Computed values

compound  symmetry  functional  result
pyrochlore lutetium titanate  -  r2SCAN, harmonic  lowest Γ-point optical phonon frequency (r2SCAN, negative if imaginary) -18 cm-1; highest Γ-point phonon frequency without LO-TO splitting (r2SCAN) 802 cm-1; minimum r2SCAN phonon frequency at cell-doubling zone-boundary points (negative if imaginary) -11 cm-1; r2SCAN imaginary soft-mode frequency (most negative value, 0 if none) -18 cm-1; r²SCAN maximum phonon frequency ω_max 831 cm-1
ScMoGa5Ge  Cmmm  r2SCAN meta-GGA  formation energy -0.21 eV atom⁻¹